Calculated properties

Task: estimate the PBEsol result for ZnSiN2 (space group P3m1).
Answer: second-order elastic constant C13 92.76 GPa, second-order elastic constant C33 404.8 GPa, second-order elastic constant C44 73.74 GPa, Poisson's ratio ν_H in the Hill approximation 0.281, polycrystalline P-wave velocity 8.031 km/s and transverse sound velocity v_t of the polycrystalline aggregate 4.429 km/s

Q: What does PBEsol give for NbPdGa (space group I4mm)?
A: The second-order elastic constant C13 is 156.5 GPa, the second-order elastic constant C33 is 251.1 GPa, the second-order elastic constant C44 is 111.8 GPa, the directionally averaged bare plasma frequency is 4.555 eV, the unscreened plasma energy in the basal plane is 4.786 eV and the c-axis Drude plasma frequency is 4.054 eV.

Task: estimate the r2SCAN result for CoNi5 (space group P-62m).
Answer: second-order elastic constant C13 137.4 GPa, second-order elastic constant C33 394.3 GPa, second-order elastic constant C44 68.69 GPa, max. atomic spin moment m_s 2.067 Bohr magnetons, Poisson's ratio ν_H in the Hill approximation 0.323 and polycrystalline P-wave velocity 6.109 km/s

Task: estimate the GAM result for KInSi (space group P-6m2).
Answer: second-order elastic constant C13 1.30 GPa, second-order elastic constant C33 32.74 GPa, second-order elastic constant C44 7.15 GPa, Poisson's ratio ν_H in the Hill approximation 0.229, polycrystalline P-wave velocity 3.985 km/s and transverse sound velocity v_t of the polycrystalline aggregate 2.361 km/s

Task: estimate the PBEsol result for ZrRuAuZn (space group I-4m2).
Answer: second-order elastic constant C13 155.8 GPa, second-order elastic constant C33 243.7 GPa, second-order elastic constant C44 68.19 GPa, directionally averaged bare plasma frequency 4.683 eV, unscreened plasma energy in the basal plane 2.902 eV and c-axis Drude plasma frequency 6.997 eV

Q: What does PBEsol give for NbPt2 (space group I4/mmm)?
A: The second-order elastic constant C13 is 177.2 GPa, the second-order elastic constant C33 is 489.1 GPa, the second-order elastic constant C44 is 97.62 GPa, the directionally averaged bare plasma frequency is 4.612 eV, the unscreened plasma energy in the basal plane is 4.558 eV and the c-axis Drude plasma frequency is 4.717 eV.

Task: estimate the PBEsol result for La2RhSe (space group R-3m).
Answer: second-order elastic constant C13 56.18 GPa, second-order elastic constant C33 117.5 GPa, second-order elastic constant C44 34.11 GPa, directionally averaged bare plasma frequency 3.729 eV, unscreened plasma energy in the basal plane 3.582 eV and c-axis Drude plasma frequency 4.005 eV

Task: estimate the WC result for Mg2Zn3Se5 (space group I-4m2).
Answer: second-order elastic constant C13 54.96 GPa, second-order elastic constant C33 76.76 GPa, second-order elastic constant C44 24.63 GPa, Poisson's ratio ν_H in the Hill approximation 0.362, polycrystalline P-wave velocity 4.456 km/s and transverse sound velocity v_t of the polycrystalline aggregate 2.075 km/s

Task: estimate the PBEsol result for CdBeSSe (space group P3m1).
Answer: second-order elastic constant C13 43.27 GPa, second-order elastic constant C33 154.9 GPa, second-order elastic constant C44 21.04 GPa, Poisson's ratio ν_H in the Hill approximation 0.323, polycrystalline P-wave velocity 4.649 km/s and transverse sound velocity v_t of the polycrystalline aggregate 2.378 km/s

Q: What does PBEsol give for CaMg2PAs (space group P3m1)?
A: The second-order elastic constant C13 is 28.84 GPa, the second-order elastic constant C33 is 93.11 GPa, the second-order elastic constant C44 is 45.32 GPa, the Poisson's ratio ν_H in the Hill approximation is 0.211, the polycrystalline P-wave velocity is 6.131 km/s and the transverse sound velocity v_t of the polycrystalline aggregate is 3.711 km/s.

Q: What does PBEsol give for In3Al3P2As4 (space group P3m1)?
A: The second-order elastic constant C13 is 37.60 GPa, the second-order elastic constant C33 is 129.9 GPa, the second-order elastic constant C44 is 28.89 GPa, the Poisson's ratio ν_H in the Hill approximation is 0.286, the empirically predicted hardness H_V is 5.039 GPa and the polycrystalline P-wave velocity is 5.006 km/s.

Task: estimate the rVV10 result for Mg2In2S2Se3 (space group P-3m1).
Answer: second-order elastic constant C13 17.41 GPa, second-order elastic constant C33 62.51 GPa, second-order elastic constant C44 10.24 GPa and Poisson's ratio ν_H in the Hill approximation 0.307

Task: estimate the PBEsol result for Rb5CuSb2 (space group R-3m).
Answer: second-order elastic constant C13 3.92 GPa, second-order elastic constant C33 39.96 GPa, second-order elastic constant C44 2.17 GPa and Poisson's ratio ν_H in the Hill approximation 0.345

Task: estimate the LDA result for CsRbK2ZnP2 (space group R3m).
Answer: second-order elastic constant C13 11.61 GPa, second-order elastic constant C33 42.06 GPa, second-order elastic constant C44 3.71 GPa, Poisson's ratio ν_H in the Hill approximation 0.338, polycrystalline P-wave velocity 3.140 km/s and transverse sound velocity v_t of the polycrystalline aggregate 1.553 km/s

Q: What does PBEsol give for Cs4H3F (space group I4/mmm)?
A: The second-order elastic constant C13 is 3.82 GPa, the second-order elastic constant C33 is 30.10 GPa, the second-order elastic constant C44 is 6.07 GPa, the Poisson's ratio ν_H in the Hill approximation is 0.230, the polycrystalline P-wave velocity is 2.449 km/s and the transverse sound velocity v_t of the polycrystalline aggregate is 1.451 km/s.

Q: What does PBEsol give for TiHfSb (space group I4mm)?
A: The second-order elastic constant C13 is 77.30 GPa, the second-order elastic constant C33 is 224.0 GPa, the second-order elastic constant C44 is 76.80 GPa, the directionally averaged bare plasma frequency is 3.154 eV, the unscreened plasma energy in the basal plane is 2.721 eV and the c-axis Drude plasma frequency is 3.876 eV.

Q: What does PBEsol give for ScPtPd2 (space group P4/mmm)?
A: The second-order elastic constant C13 is 148.9 GPa, the second-order elastic constant C33 is 263.9 GPa, the second-order elastic constant C44 is 109.7 GPa, the directionally averaged bare plasma frequency is 4.823 eV, the unscreened plasma energy in the basal plane is 4.520 eV and the c-axis Drude plasma frequency is 5.378 eV.

Task: estimate the PBEsol result for Mg2NaAlTe4 (space group I-42m).
Answer: second-order elastic constant C13 28.23 GPa, second-order elastic constant C33 29.72 GPa, second-order elastic constant C44 14.26 GPa, Poisson's ratio ν_H in the Hill approximation 0.370, polycrystalline P-wave velocity 3.359 km/s and transverse sound velocity v_t of the polycrystalline aggregate 1.523 km/s

Task: estimate the PBEsol result for Cu2InCoSe4 (space group I-42m).
Answer: second-order elastic constant C13 62.59 GPa, second-order elastic constant C33 81.87 GPa, second-order elastic constant C44 27.89 GPa, max. atomic spin moment m_s 1.758 Bohr magnetons, Poisson's ratio ν_H in the Hill approximation 0.372 and polycrystalline P-wave velocity 4.068 km/s

Task: estimate the PBEsol result for bismuth orthoniobate (space group I41/amd).
Answer: second-order elastic constant C13 86.38 GPa, second-order elastic constant C33 239.6 GPa, second-order elastic constant C44 25.79 GPa, Poisson's ratio ν_H in the Hill approximation 0.373, polycrystalline P-wave velocity 5.069 km/s and transverse sound velocity v_t of the polycrystalline aggregate 2.281 km/s

Q: What does PBEsol give for CsK3S2 (space group P-4m2)?
A: The second-order elastic constant C13 is 11.72 GPa, the second-order elastic constant C33 is 33.29 GPa, the second-order elastic constant C44 is 5.13 GPa, the Poisson's ratio ν_H in the Hill approximation is 0.329, the polycrystalline P-wave velocity is 3.420 km/s and the transverse sound velocity v_t of the polycrystalline aggregate is 1.726 km/s.

Q: What does PBEsol give for AgCuAl2Te4 (space group I-42m)?
A: The second-order elastic constant C13 is 45.12 GPa, the second-order elastic constant C33 is 71.60 GPa, the second-order elastic constant C44 is 27.56 GPa, the Poisson's ratio ν_H in the Hill approximation is 0.332, the polycrystalline P-wave velocity is 3.893 km/s and the transverse sound velocity v_t of the polycrystalline aggregate is 1.953 km/s.

Q: What does PBEsol give for Cs2CuAuI6 (space group I4/mmm)?
A: The second-order elastic constant C13 is 4.79 GPa, the second-order elastic constant C33 is 26.66 GPa, the second-order elastic constant C44 is 3.58 GPa, the Poisson's ratio ν_H in the Hill approximation is 0.299, the polycrystalline P-wave velocity is 1.998 km/s and the transverse sound velocity v_t of the polycrystalline aggregate is 1.069 km/s.

Task: estimate the PBEsol result for KYSSe (space group R3m).
Answer: second-order elastic constant C13 24.07 GPa, second-order elastic constant C33 70.46 GPa, second-order elastic constant C44 26.82 GPa, Poisson's ratio ν_H in the Hill approximation 0.237, polycrystalline P-wave velocity 4.619 km/s and transverse sound velocity v_t of the polycrystalline aggregate 2.711 km/s